formula	symmetry	case	theory	remark	result
monoclinic Cd2Zn2Se3Te	Pm	neutral tellurium-on-cadmium antisite (site 3 of 4), supercell of 32 atoms	r²SCAN	doubtful: the moment doesn't fit the electron count, so bands are partly filled on this k-mesh	net spin magnetization integrated over the cell 1.778 μB; largest local magnetic moment (spin contribution) 0.608 μB
rhombohedral Cu3Al4 (11-20)	R-3m	slab thickness = 7.0 Å	LDA	-	DOS near EF (about ±0.2 eV) 0.426 states/eV per atom
tetragonal AgCuIn2Se4 (1 0 0)	I-42m	slab thickness = 14.8 Å	PBEsol	-	surface formation energy 0.80 J/m2
cubic Sc2RuNi (1 1 0)	Fm-3m	slab thickness = 6.7 Å	PBEsol	-	E_vac − EF 4.11 eV
trigonal Ga3AlP2Sb2	P3m1	-	HSE06	-	theoretical Eg 0.00 eV
monoclinic KSnH (0 1 0)	P2_1/m	slab thickness = 11.4 Å	HSE06	-	theoretical Eg 0.59 eV
SrMg6Ga2	P4/mmm	Cd substituting for Mg (site 1 of 3), 1 in 24	vdW-DF-cx	doubtful: it includes the strain energy of another functional's geometry	substitutional energy -0.37 eV
orthorhombic YLu2TaO7	Cmcm	lutetium-site hafnium, 1-in-8 replacement	r2SCAN+D3(BJ)-ATM	-	net spin magnetization integrated over the cell 1 μB; largest local magnetic moment (spin contribution) 0.154 μB
tetragonal Y3CuZn2 (1 0 1)	P4/mmm	slab thickness = 9.9 Å	r2SCAN+D3(BJ)-ATM	-	E_vac − EF 3.37 eV
orthorhombic KAg3Cl5F	Amm2	-	PET-MAD-S 1.6 (machine-learned potential)	-	highest Gamma-point phonon wavenumber of the calculated cell 295.1 1/cm
tetragonal Fe2PtPdNi2 (1 0 1)	P4/mmm	slab thickness = 10.2 Å	r2SCAN+rVV10	-	net magnetic moment μ 1.43 Bohr magnetons per atom
tetragonal MnZnGa2	P4/mmm	-	r²SCAN	-	cell parameter a 3.917 Å; unit-cell edge length c 3.835 Å